Q: What does r²SCAN+rVV10 give for a shorted capacitor of wurtzite ZnO (0001) between Ti-ended TiC(111) electrodes (8 cation planes thick, rock-salt TiC strained to fit the film, single domain) (remark: not checked against measurements; the electrode is strained by up to 5.7%; an interface reacted)?
A: The out-of-plane strain at the film center relative to bulk with the same in-plane lattice parameters is 0.5 %.